At the DFT (r2SCAN) level, tetragonal TiPbO3 (P4mm) (biaxially strained by +2% in the (001) plane) shows a calculated VBM–CBM gap of 2.10 eV.

At the DFT-PBEsol level, an ultrathin sheet of Ga5SbSe9 (remark: doubtful) shows a harmonic average of the effective mass of holes over crystal directions of 0.414 m_e.